AuAsSe in Cm, 300 K by r2SCAN+rVV10 (remark: metallic, and in good metals electrons carry most of the heat; the lattice part leaves out scattering by electrons, so may be too high) → κ$_{L}$,a 1.9 W/(m K), phonon thermal conductivity along b 21 W/(m K), lattice thermal conductivity κ$_{l}$ in the c direction 8.4 W/(m K)
V$_{3}$B$_{4}$ in Immm, 600 K by r2SCAN (remark: metallic, and in good metals electrons carry most of the heat; by r2SCAN, their part is 72 W/(m K) at 300 K; the lattice part leaves out scattering by electrons, so may be too high) → κ$_{L}$,a 49 W/(m K), phonon thermal conductivity along b 44 W/(m K), lattice thermal conductivity κ$_{l}$ in the c direction 32 W/(m K)
YAl$_{2}$N$_{3}$ in Cmc2$_{1}$, 300 K by r2SCAN → κ$_{L}$,a 16 W/(m K), phonon thermal conductivity along b 19 W/(m K), lattice thermal conductivity κ$_{l}$ in the c direction 22 W/(m K)
1T-VCl$_{2}$, 300 K by r2SCAN+U+rVV10 → lattice thermal conductivity κ$_{L}$ 14 W/(m K), k$_{L}$ (no isotope scattering) 14 W/(m K), polycrystalline lattice thermal conductivity (100 nm grain size) 9.5 W/(m K), lattice thermal diffusivity (D$_{lat}$) 7.8 mm²/s, volumetric heat capacity at constant volume 1.76 MJ/(m³ K), mode-heat-capacity-weighted average anharmonic linewidth as a percentage of frequency 0.72
SmBr3 in Cmcm, at 300 K by r2SCAN+rVV10 → lattice thermal conductivity κ$_{L}$ 2.1 W/(m K), k$_{L}$ (no isotope scattering) 2.1 W/(m K), polycrystalline lattice thermal conductivity (100 nm grain size) 1.6 W/(m K), lattice thermal diffusivity (D$_{lat}$) 1.5 mm²/s, volumetric heat capacity at constant volume 1.38 MJ/(m³ K), mode-heat-capacity-weighted average anharmonic linewidth as a percentage of frequency 2.4
SrGeSeO6 in P312, at 300 K by r2SCAN → κ$_{L}$,a 13 W/(m K), phonon thermal conductivity along b 13 W/(m K), lattice thermal conductivity κ$_{l}$ in the c direction 6.6 W/(m K)
CaZr(BO$_{3}$)$_{2}$ in R$\bar{3}$, 600 K by r2SCAN → lattice thermal conductivity κ$_{L}$ 3.6 W/(m K), k$_{L}$ (no isotope scattering) 3.7 W/(m K), polycrystalline lattice thermal conductivity (100 nm grain size) 3.0 W/(m K), lattice thermal diffusivity (D$_{lat}$) 1.2 mm²/s, volumetric heat capacity at constant volume 3.11 MJ/(m³ K), mode-heat-capacity-weighted average anharmonic linewidth as a percentage of frequency 3.6
BaMg$_{3}$(P$_{2}$O$_{7}$)$_{2}$ in P2$_{1}$/c, 600 K by r2SCAN → lattice thermal conductivity κ$_{L}$ 1.8 W/(m K), k$_{L}$ (no isotope scattering) 1.8 W/(m K), polycrystalline lattice thermal conductivity (100 nm grain size) 1.6 W/(m K), lattice thermal diffusivity (D$_{lat}$) 0.61 mm²/s, volumetric heat capacity at constant volume 2.99 MJ/(m³ K), mode-heat-capacity-weighted average anharmonic linewidth as a percentage of frequency 3.6